According to DFT-r2SCAN, RuCoNi2Al4 [Pmm2] (remark: doubtful: the average over energy may be far from the value at the Fermi level itself, and can even change the other way) has a density of states within about 0.4 eV of the Fermi level of 0.439 states/eV per atom.
At the DFT (LDA) level, MnAl10Au2 [P1] (close pair) shows a density of states within about 0.4 eV of the Fermi level of 0.494 states/eV per atom, a spin polarisation near the Fermi level of -9.71 %, a net spin moment of the cell of 0.817 μB and a largest spin moment on one atom of 0.794 μB.
At the DFT-HSE06 level, Y4AsSb3 [Cmmm] shows a density of states within about 0.4 eV of the Fermi level of 0.094 states/eV per atom.
According to OFR2, the Ga_{Si} defect (site 1 of 3) in Ti3Mo2Si3C8 [P3m1] (11.1% Ga) has a density of states within about 0.4 eV of the Fermi level of 0.343 states/eV per atom.
At the optB86b-vdW level, In5Al2N3As4 [R3m] shows a density of states within about 0.4 eV of the Fermi level of 0.083 states/eV per atom.
At the AM05 level, the Bi_{Na} defect (next to 8 Na) in Na5Li3 [Im-3m] (1 in 20) shows a density of states within about 0.4 eV of the Fermi level of 0.462 states/eV per atom.
According to r2SCAN+SOC, La3PdGe3 [Imm2] has a density of states within about 0.4 eV of the Fermi level of 0.675 states/eV per atom.
At the DFT-HSE06 level, Au substituting for Pt in Zr2PtNi2 [P4/mbm] (1 in 6) shows a density of states within about 0.4 eV of the Fermi level of 0.451 states/eV per atom.
At the DFT-HSE06 level, the Hf_{Y} defect in YIrBi [P31m] (1 in 9) shows a density of states within about 0.4 eV of the Fermi level of 0.317 states/eV per atom.
According to r2SCAN+SOC, CaCuAsF [P4/nmm] has a density of states within about 0.4 eV of the Fermi level of 0.374 states/eV per atom.
According to vdW-DF-cx, the S_{P} defect in chromium phosphide (CrP) [P-6m2] (12.5% S) has a density of states within about 0.4 eV of the Fermi level of 0.582 states/eV per atom.
According to DFT-r2SCAN, Li substituting for Mg (next to 2 Ca and 10 Mg) in CaMg14Hf [P-6m2] (1 in 28) has a density of states within about 0.4 eV of the Fermi level of 0.514 states/eV per atom.